{"compound": "SrSnO2Br2", "space_group": "P4mm", "method": "r2SCAN+rVV10", "mean atomic volume [Å³ per atom]": 20.5}
{"compound": "SrNbF6", "space_group": "Fm-3m", "system": "-3.6% uniaxial strain along [110]", "method": "MS2", "mean atomic volume [Å³ per atom]": 21.2}
{"compound": "BeCdHgTe3", "space_group": "Cm", "method": "DFT-PBEsol", "average electron effective mass [m0]": 0.07}
{"compound": "SnGeO2", "space_group": "Pc", "system": "+1% biaxial strain in the (010) plane", "method": "MGGAC", "strong-absorption edge at α = 10 × 10⁴ cm⁻¹ [eV]": 3.389, "reflectance R at λ = 589 nm [%]": 19.16, "refractive index at a wavelength of 589 nm": 2.557, "extinction coefficient κ (λ = 589 nm)": 0.000, "refractive index at a wavelength of 193 nm": 1.696, "extinction coefficient κ (λ = 193 nm)": 1.218}
{"compound": "Sr2Hg3ZnGa4", "space_group": "P-4m2", "method": "DFT-HSE06", "density of electronic states g(E) within roughly 0.2 eV on either side of the Fermi level [states/eV per atom]": 0.309}
{"compound": "Sn9Si2C", "space_group": "P3m1", "system": "-1.6% uniaxial strain along [1-100]", "method": "DFT-r2SCAN", "density of electronic states g(E) within roughly 0.4 eV on either side of the Fermi level [states/eV per atom]": 0.185, "strain energy E_s [meV atom⁻¹]": 1.925, "uniaxial stress (+ tensile, − compressive) [GPa]": -1.199}
{"compound": "HfCuSn", "space_group": "P6_3/mmc", "method": "OFR2", "remark": "doubtful: the k-mesh, or the interpolation on it, may be too coarse", "density of electronic states g(E) within roughly 0.2 eV on either side of the Fermi level [states/eV per atom]": 0.347}
{"compound": "Ge3Bi2Te6", "space_group": "R-3m", "method": "DFT-r2SCAN", "average electron effective mass [m0]": 0.12}
{"compound": "NaLi2Rh3Te6", "space_group": "R-3", "method": "DFT-PBEsol", "C44 [GPa]": 23.94, "ν (Hill average)": 0.269, "polycrystalline longitudinal sound velocity [km s⁻¹]": 3.413, "polycrystalline transverse sound velocity [km s⁻¹]": 1.919, "θ_D from the mean sound velocity [K]": 224.8}
{"compound": "Cs2PuO2F4", "space_group": "C2/m", "method": "DFT-r2SCAN", "remark": "doubtful: it includes the strain energy of another functional's geometry", "formation energy [eV atom⁻¹]": -3.16}
{"compound": "CeCu2Sn2", "space_group": "I4/mmm", "method": "DFT-PBEsol", "spin polarization around the Fermi energy [%]": 83.87, "maximum local spin moment [μB]": 0.751}
{"compound": "Sn2Ge3C", "space_group": "Cm", "method": "SevenNet-0 (machine-learned potential)", "remark": "doubtful: it relaxed to a cell whose proportions differ from the given one's by over 8%", "K_0 [GPa]": 58}